First-principles data

hydroxyl-covered (0001) face of alpha-Al2O3 with 15.3 bridged OH groups/nm², band of the umbrella of SiH3 bonded to O (one mode per cell) at the reacting site after the step O-H* + SiH3(NSi2H6) → O-SiH3* + disilazane, 1.4 nm² cell | rev-vdW-DF2 (remark: not checked against measurements; the product may have lower forms) | out-of-plane IR intensity per cell: 91 km/mol
the aqueous equilibrium [Ir(NH3)5(H2O)]³⁺ + NH3 ⇌ [Ir(NH3)6]³⁺ + H2O | DLPNO-CCSD(T)/CBS//B3LYP-D4 plus ωB97M-V/SMD solvation with no outer waters (remark: the same calculation in ωB97M-V/SMD missed its lab check; the method's mean absolute error on like measurements is 9.5 log units) | common logarithm of the equilibrium binding constant at 25 °C: 12.0
bare amorphous InGaZnO4, surface Zn atom (bonded to 4 O; 1.7 Å below the adsorbate-free surface's top heavy atom) beside reacted ZnEt2 (split into C2H5Zn (on O) and C2H5 (on In)), coverage 0.86 per nm² | r²SCAN ΔSCF on r²SCAN+rVV10 geometries (remark: its lab check passed, but had no case like this; one small patch, and a learned potential made the glass; other products may be lower) | ΔBE(Zn 2p3/2) vs. the substrate peak: 0.36 eV | initial-state contribution to the Zn 2p3/2 core-level shift relative to the substrate peak: 0.29 eV | core-hole screening contribution to the Zn 2p3/2 BE shift relative to the substrate signal: 0.07 eV
the gas-phase reaction WOF4 + SiH4 → W(O)HF3 + SiH3F | PBE0-D3(BJ) (remark: not checked against measurements) | ΔrH(298 K): 14.5 kJ mol⁻¹ | molar reaction entropy Δ_rS_m at 298 K and 1 bar: 29 J/(mol K)
In-Ga-Zn oxide (amorphous, 1:2:1 metal atomic ratio), O atom (bonded to 1 In and 2 Ga at 1.85 to 2.14 Å), defect-free, quenched sample 1 | r²SCAN with semicore states (remark: such values missed their lab check; a learned potential made the glass) | ¹⁷O quadrupole coupling C_Q (eQV_zz/h): 6.17 MHz
hydrogen-doped In2O3 (Ia-3) with [H_O] = 1.9×10²¹ cm⁻³ (4.17% of that sublattice), periodic array of neutral dopants, at the undoped r2SCAN lattice, no spin-orbit coupling | LAK on r²SCAN geometries (remark: the same calculation in HSE06 missed its lab check) | theoretical host band gap change from the same number of free electrons alone (jellium countercharge, no dopant atoms): -0.014 eV | increase in the absorption threshold energy on adding the same number of electrons to the undoped host in jellium: 1.671 eV | optical mass of the pristine host at the same free-electron density with compensating jellium: 0.462 m₀ | unscreened Drude plasma energy with the dopants replaced by jellium at the same free-electron density: 2.39 eV
beta-trisilicon tetranitride, V_Si center, charge -1, spin 1/2, about C1 symmetry | PBEsol on HSE06 geometries | total spin-up minus spin-down population of the N atoms: 0.97 electrons | total spin-up minus spin-down population of the Si atoms: 0.03 electrons
formation of VOCl2 and HCl from VOCl3 and a free H atom via gas-phase abstraction | ωB97X-D3(BJ) | Hirshfeld charge of V in the first product: 0.57 e | H–Cl internuclear separation for the new bond in the second-listed product: 1.28 Å | Mayer bond order (MBO) of the newly formed H–Cl bond in the second product: 0.99
clean Ru(0001) surface, reaction [C5H5N]* + Ru(PhEt)(Et-chd) → [C5H5N]Ru(PhEt)* + Et-chd (Ru(PhEt)(Et-chd) = (1-ethyl-1,4-cyclohexadiene)(ethylbenzene)ruthenium) at a full inhibitor layer of pyridine (bound by pyridine → pyridine*; 2.5 per nm²), less one molecule per cell,, 1.57 nm² cell | optB88-vdW//r²SCAN+rVV10 (remark: not checked against measurements) | E(separated products) − E(separated reactants): -1.39 eV
the gas-phase dissociative electron attachment e⁻ + Pt(cod) → Pt⁻ + cod, cod: 1,5-cyclooctadiene | r²SCAN-D4//ωB97X-D3(BJ) (remark: not checked against measurements) | E_th (thermochemical, 0 K): 0.73 eV
polar orthorhombic (Pca21) HfO2 with Ba on 3.12% of the cation sites and compensating vacancies on 1.56% of the O sites, clamped to the polar phase's (111) plane at -3% biaxial strain, in its own lowest orientation, one quasi-random Hf31BaO63 cell | r²SCAN+rVV10 (remark: not checked against measurements) | shortest axis of the pseudocubic unit cell: 4.965 Å | middle pseudocubic lattice parameter: 5.014 Å | pseudocubic long-axis length: 5.184 Å
Co20Si80 in amorphous form, melt-quenched | LDA on PBEsol geometries (remark: not fully relaxed; a learned potential made the glass) | N(E_F): 0.34 states/(eV atom)